compound; case; theory; remark; F 1s XPS chemical shift referenced to the F atom bonded to Si in the free SiF₄ molecule [eV]
HfO₂(1̄11) (monoclinic, clean surface); "F atom (bonded to Si; F-Si 1.58 Å) of intact adsorbed SiF4, adsorbed at an areal density of 0.76/nm²"; HSE06 ΔSCF on r²SCAN+rVV10 geometries; "not checked against measurements; at best metastable, as a reacted form is lower"; -3.00